DFT results

- Cu5Rh, (010)-oriented film, about 7 Å thick, with silver in place of the outermost copper: HSE12s DOS within ~0.2 eV of EF 0.303 states/eV per atom
- Au2MgScSi2(11-20) slab [P-6m2], d_slab = 6.3 Å: DFT (r2SCAN) DOS within ~0.2 eV of EF 0.260 states/eV per atom
- TiTaCu [P4/nmm], (100) surface, 8.0 Å film: HSEsol DOS within ~0.2 eV of EF 0.658 states/eV per atom
- Si4Sr5(010) slab [C2/m], d_slab = 7.2 Å: HISS DOS within ~0.2 eV of EF 0.433 states/eV per atom
- Ca2MgPt2, (100)-oriented film, about 9 Å thick, with cadmium in place of the outermost calcium: optB88-vdW (remark: doubtful) DOS within ~0.2 eV of EF 0.340 states/eV per atom
- Cu2Y3Zn4, (001)-oriented film, roughly 8 angstroms thick, using the ordered phase's crystallographic axes, outermost yttrium atoms replaced by lutetium: hybrid DFT (HSE06) DOS within ~0.2 eV of EF 0.727 states/eV per atom
- Sn2Si7C [R3m], (11-20) surface, 7.7 Å film: rev-vdW-DF2 DOS within ~0.2 eV of EF 0.337 states/eV per atom
- BaPdSn(110) slab [P213], d_slab = 10.0 Å: MS-PBEl DOS within ~0.2 eV of EF 0.450 states/eV per atom
- CoSn4(010) slab [Ccce], d_slab = 5.7 Å: DFT (PBEsol) (remark: doubtful) DOS within ~0.2 eV of EF 0.652 states/eV per atom
- CCoFeGe2La2 [Cm]: DFT-LDA DOS within ~0.2 eV of EF 0.653 states/eV per atom
- HfPdAgAl [F-43m], (110) surface, 11.4 Å film: DFT (r2SCAN) DOS within ~0.2 eV of EF 0.505 states/eV per atom
- Mn3Pt(311) slab [Pm-3m], d_slab = 4.3 Å: DFT (PBEsol) (remark: doubtful) DOS within ~0.2 eV of EF 0.934 states/eV per atom, spin polarization P close to the Fermi level -9.52 %, largest single-site spin moment (m_max) 3.416 μ_B